Simulation summary

[PBEsol] Hg2Zn2Se3Te (space group P3m1, No. 156): elastic constant C44 = 15.62 GPa, Poisson's ratio (Hill average) = 0.346, longitudinal speed of sound in a polycrystal = 3.339 km/s, transverse speed of sound in a polycrystal = 1.620 km/s, elastic Debye temperature = 180.9 K
[PET-MAD-S 1.6+D3(BJ) (machine-learned potential)] intermetallic BaCa2Bi2 (space group P-3m1, No. 164): elastic constant C44 = 24.02 GPa, Poisson's ratio (Hill average) = 0.231, longitudinal speed of sound in a polycrystal = 3.142 km/s, transverse speed of sound in a polycrystal = 1.859 km/s, elastic Debye temperature = 179.0 K
[PET-MAD-S 1.6 (machine-learned potential)] TlGeP (space group P3m1, No. 156): elastic constant C44 = 24.81 GPa, Poisson's ratio (Hill average) = 0.293, longitudinal speed of sound in a polycrystal = 3.779 km/s, transverse speed of sound in a polycrystal = 2.046 km/s, elastic Debye temperature = 229.0 K
[PET-OMat-S+D3(BJ) (machine-learned potential)] intermetallic Cs4BeBi2 (space group R-3m, No. 166): elastic constant C44 = 3.96 GPa, Poisson's ratio (Hill average) = 0.279, longitudinal speed of sound in a polycrystal = 1.948 km/s, transverse speed of sound in a polycrystal = 1.078 km/s, elastic Debye temperature = 96.30 K
[PBEsol] intermetallic HgMnPd (space group P4/nmm, No. 129) (remark: not the ground state): elastic constant C44 = -29.14 GPa, largest spin moment on one atom = 2.837 μB
[SevenNet-l3i5 (machine-learned potential)] Hf2Zr3VN6 (hafnium zirconium vanadium nitride) (space group P-62m, No. 189): elastic constant C44 = 97.62 GPa, Poisson's ratio (Hill average) = 0.279, longitudinal speed of sound in a polycrystal = 6.407 km/s, transverse speed of sound in a polycrystal = 3.549 km/s, elastic Debye temperature = 520.5 K
[SevenNet-0 (machine-learned potential)] SrSbPO6 (space group P312): elastic constant C44 = 41.02 GPa, Poisson's ratio (Hill average) = 0.297, longitudinal speed of sound in a polycrystal = 6.039 km/s, transverse speed of sound in a polycrystal = 3.247 km/s, elastic Debye temperature = 458.2 K
[PET-OMAD-S (machine-learned potential)] intermetallic HfTi2Ru3 (space group P4/mmm, No. 123): elastic constant C44 = 78.08 GPa, Poisson's ratio (Hill average) = 0.290, longitudinal speed of sound in a polycrystal = 5.575 km/s, transverse speed of sound in a polycrystal = 3.030 km/s, elastic Debye temperature = 408.8 K